DFT results

- niobium metal (Im-3m, cubic), suspended (111)-oriented film, 1.82 nm in thickness,, thickness of 19 atomic planes: r2SCAN (remark: magnetic here, unlike the bulk, perhaps spuriously; functionals differ widely on its moments) highest atom-resolved magnetic moment 0.64 Bohr magnetons, minimum local magnetic moment (negative if antiparallel to the largest) -0.21 Bohr magnetons, signed sum of atomic magnetic moments in the 19-atom cell 1.48 Bohr magnetons